DFT results

AgPtHf4 in P4/mmm / MACE-MPA-0 (machine-learned potential) (remark: without LO-TO splitting) / highest zone-center phonon frequency 162 cm⁻¹
As2S3 in Pmn21 / PET-MAD-S 1.6+D3(BJ) (machine-learned potential) (remark: without LO-TO splitting) / highest zone-center phonon frequency 382 cm⁻¹
TaVPd10 in C2/m, on the lattice of HfTaPd10 / PET-OMat-S (machine-learned potential) (remark: without LO-TO splitting) / highest zone-center phonon frequency 211 cm⁻¹
La2PdCuGe2 in P-6m2, at 6 GPa / DFT-HSE06 (remark: without LO-TO splitting) / highest zone-center phonon frequency 239 cm⁻¹